DFT results

formula; case; method; remark; result
Si30B8O72 model of borosilicate glass with four B for every 15 Si; one triplet O2 molecule, at one cell's bottleneck, in a ring of 6 Si, 2 B and 8 O atoms, centred 2.21 Å from the nearest atom of the undisturbed glass, closest contact O to O 2.47 Å; r²SCAN+rVV10; "not checked against measurements; the glass is a bond-switching model; the search can miss sites where the gas takes an electron or reacts"; "ETS − E_gas for permeation (TS: highest point of the easiest path through the glass, gas: free-gas reference state) 0.48 eV; migration barrier from the lowest-energy site to the highest saddle point on the most favorable path through the glass 0.77 eV; zero-point energy correction to the permeation barrier 0.04 eV"
Ga2O3 with an amorphous structure; one N2 molecule; r²SCAN on r²SCAN+rVV10 geometries; "not checked against measurements; a learned potential made the glass; for the intact gas, which may also react with the glass; in some cells one of the path's saddles is unconfirmed, so the barrier may be too low, or a lower path may be missing, or the barrier is only a lower bound for its path"; "median percolation barrier for permeation through 5 glass cells, each measured from the free gas 4.45 eV; diffusion energy barrier ΔE_diff (top of the easiest pathway through the glass, with the lowest-energy site as zero), median value for 5 cells 3.55 eV"